Computed values

formula & symmetry & system & theory & remark & result & measured \\
\hline
mercury(II) selenide & P3_221 & - & DFT (PBEsol) & doubtful: two programs disagree under PBEsol & hole effective mass m_h* harmonically averaged over directions 4.064 m_0 & HgSe (zinc blende, F-43m): hole mass 0.78 m_e (single value) \\
Al3GaBP5 & R3m & +1% (10-10) biaxial strain, out-of-plane dimension fixed & r2SCAN meta-GGA & - & hole effective mass m_h* harmonically averaged over directions 0.318 m_0; E_strain 2.719 meV atom⁻¹; average of the two in-plane principal stresses (tension taken as positive) 2.328 GPa & - \\
SnGeSeTe & R3m & - & r²SCAN+rVV10 & doubtful: the gap is so narrow that the bands may be inverted & hole effective mass m_h* harmonically averaged over directions 0.274 m_0 & - \\
SiSSe & P2_1/c & - & DFT-LDA & doubtful & hole effective mass m_h* harmonically averaged over directions 1.310 m_0 & - \\
CClN & R3m & - & DFT-LDA & - & hole effective mass m_h* harmonically averaged over directions 1.482 m_0; Hill shear modulus 7.17 GPa; Young's modulus (Voigt–Reuss–Hill average) 18.60 GPa; C11 18.07 GPa; C12 8.11 GPa & - \\
Cs2GeClBr3 & Immm & ε_biax = -2% in the (001) plane & SCAN & - & hole effective mass m_h* harmonically averaged over directions 0.166 m_0 & - \\
FeN3O3Br & P6_3mc & at 1 GPa & rVV10 & doubtful & hole effective mass m_h* harmonically averaged over directions 2.914 m_0 & - \\
C10H8Cl2CuI2N2 & P-1 & +0.5% [100] uniaxial strain & r²SCAN+D3(BJ) & - & hole effective mass m_h* harmonically averaged over directions 1.917 m_0; largest local spin magnetic moment μ_spin 0.595 μ_B; E_strain 0.112 meV atom⁻¹; σ_uniaxial (tensile > 0) 0.088 GPa & - \\
β-dialuminium titanium pentaoxide & Cmcm & +1% [001] uniaxial strain & DFT (PBEsol) & - & hole effective mass m_h* harmonically averaged over directions 1.048 m_0; E_strain 0.639 meV atom⁻¹; σ_uniaxial (tensile > 0) 2.238 GPa & - \\
BiScO3 & Cc & uniaxial strain ∥ [001]: +1.5%, transverse dimensions constant & r2SCAN meta-GGA & doubtful & hole effective mass m_h* harmonically averaged over directions 1.903 m_0 & - \\
GaYO3 & Pm-3m & - & DFT (PBEsol) & - & hole effective mass m_h* harmonically averaged over directions 0.794 m_0; Hill shear modulus 107.5 GPa; Young's modulus (Voigt–Reuss–Hill average) 273.6 GPa; C11 362.3 GPa; C12 120.0 GPa & - \\
Al2Tl2Li4Se3S5 & P1 & - & DFT (PBEsol) & - & hole effective mass m_h* harmonically averaged over directions 0.540 m_0 & - \\